At the r2SCAN+rVV10 level, a freestanding ZrO₂ membrane with (001) faces and 4 cation layers, derived from the polar oIII polymorph (Pca2_1) (polar axis c, with 1 × (F⁻ added on the positive face and O replaced by F on the negative face) per 27 Å² cell) (remark: not checked against measurements) shows a distance between cation planes 1 and 2, counting from the positively polarised side of 2.403 Å, a distance between cation planes 2 and 3, counting from the positively polarised side of 2.539 Å and a distance between cation planes 3 and 4, counting from the positively polarised side of 2.503 Å. At the r2SCAN+rVV10 level, a freestanding Hf₀.₅Zr₀.₅O₂ membrane with (010) faces and 6 cation layers, derived from the monoclinic P21/c polymorph (Hf and Zr in alternate planes, with 2 × (O added as a peroxide) on each face per 27 Å² cell) (remark: not checked against measurements) shows an out-of-plane distance between metal-ion layers 1 and 2, numbered from each free surface and averaged over the two of 2.361 Å, an out-of-plane distance between metal-ion layers 2 and 3, numbered from each free surface and averaged over the two of 2.647 Å and an out-of-plane distance between metal-ion layers 3 and 4, numbered from each free surface and averaged over the two of 2.587 Å. According to r2SCAN+rVV10, a free-standing (111) film of 5 cation layers cut from polar orthorhombic (Pca21) HfO2 (polar axis c, with 1 × (3 O replaced by 2 N) on each face per 45 Å² cell) (remark: not checked against measurements) has a distance between cation planes 1 and 2, counting from the positively polarised side of 2.901 Å, a distance between cation planes 2 and 3, counting from the positively polarised side of 2.926 Å, a distance between cation planes 3 and 4, counting from the positively polarised side of 2.974 Å and a distance between cation planes 4 and 5, counting from the positively polarised side of 2.868 Å.